Ag2HgGeTe3Se (Cm, no. 8) by r2SCAN+rVV10 => incompressibility 38 GPa
IrPd6Au2Zn9 (Cmmm, no. 65), (110) surface plane by DFT (r2SCAN) => specific surface energy 1.4 J/m2
SiB4CP4 (Cm, no. 8) by r2SCAN+rVV10 => V/N 11 Å³ per atom
ZnMo2O4 (P2, no. 3) by r2SCAN+U => largest atomic magnetic moment 1.72 μ_B, saturation magnetic polarisation Js 0.00 T, lowest energy among non-FM spin configurations, referenced to FM -219 meV per magnetic atom
V2AsSe (P21/m, no. 11) by DFT (PBEsol) => modulus of elasticity in shear 77 GPa, E 195 GPa
Er2ZrNi2 (R-3, no. 148) by DFT (r2SCAN) => density ρ 8.93 g/cm3, decomposition energy (negative if stable) 45 meV/atom, DOS at the Fermi level 1.05 per eV per atom
SiC (P42/mnm, no. 136) by GW (G0W0 from r2SCAN) => calculated Eg 3.3 eV; vs measured: SiC (α (hexagonal), P63mc): band gap = 3.0 eV
Ti7Al3B20 (Pmmm, no. 47) by DFT (r2SCAN) => density ρ 4.14 g/cm3, decomposition energy (negative if stable) 32 meV/atom, cohesive energy per atom 6.35 eV atom⁻¹, DOS at the Fermi level 0.19 per eV per atom
TlDy4In3Se8 (P-6m2), interstitial H by a hydrogen-like model (on r2SCAN+rVV10's band mass) (remark: a hydrogen-like estimate; 4f levels left out) => energy separation between the deepest defect level and the nearest band edge 0.01 eV, acceptor ionization energy ΔEA from the valence band edge 0.01 eV
C40 NbSi2, (11-21) surface plane, slab: large by BEEF-vdW, on RPBE's structures => E_ads(H) from BEEF-vdW -0.03 eV
LaY5HgN6 (P4/nmm) by DFT (r2SCAN) => average surface energy γ_avg of the Wulff particle 0.49 J/m2, surface area fraction of the dominant form on the equilibrium crystal shape 62 %, equilibrium morphology flatness 3.25, crystal elongation from the Wulff construction 1, sphericity (Wulff construction) 0.68, 5 nm particle formation energy -1.626 eV atom⁻¹
La3CO2 (P-3m1, no. 164) by DFT (r2SCAN) => magnetic moment per atom 0.0 μ_B/atom
BaIn2SiSe2S4 (Fdd2, no. 43), (110) surface plane by band alignment (HSE06, as a correction to r2SCAN+rVV10) (remark: a learned potential puts a cut that couldn't be used 0.06 J/m² lower) => HER driving force of conduction-band electrons at pH 7 from HSE06 0.63 eV, depth of the valence band edge below the water oxidation level at pH 7 with the HSE06 hybrid functional 1.62 eV, min(HER margin, OER margin) at pH = 7 (HSE06, most stable surface) 0.63 eV
beta-Mn-type Mo3Al2C by hybrid DFT (HSE06) => calculated Eg 0.0 eV; vs measured: band gap = 0 eV (β-Mn type, a metal, no gap)
Ba3Cu2O (P-6m2, no. 187) by r2SCAN+rVV10 => density ρ 5.45 g/cm3, cohesive energy per atom 3.81 eV atom⁻¹
DyO(NO3) (Aem2) by hybrid DFT (HSE06) (remark: 4f levels left out) => calculated Eg 4.5 eV